Formula	Space group	Case	Functional	Remark	Result
Ca₂BiCl (calcium bismuth chloride)	P3m1	-	LDA	without LO-TO splitting	highest Γ-point phonon frequency 248 cm-1
ordered In₀.₂₅Ga₀.₂₅Al₀.₅N	P3m1	-	PBE	doubtful	low-frequency dielectric constant 10.5
Cd₃H₄O₅	P-3m1	-	LDA	-	cell volume per atom 10.0 Å^3/atom
Fe2Pt3PdNi2	Pmm2	-0.8% uniaxial strain along [001]	PBEsol	-	maximum first-shell bond length around palladium 2.741 Å; mean lateral strain ε_lat 0.308 %